Calculated properties

HfTaC$_2$ (R$\bar{3}$m), (11$\bar{2}$0) surface plane, t$_{film}$ = 8.0 Å / PBE / work function: 3.4 eV